DFT results

GdBiCr₂O₆ (010) [Pmn2₁]
functional: r2SCAN meta-GGA
ionization energy: 5.07 eV

lithium digermanate (010) [Imm2]
functional: r2SCAN meta-GGA
ionization energy: 5.96 eV

BeGaBO4 [I-4], (110) surface
functional: r2SCAN meta-GGA
ionization energy: 7.85 eV

rubidium monogermanide (100) [P-43n]
functional: r2SCAN+rVV10
ionization energy: 2.53 eV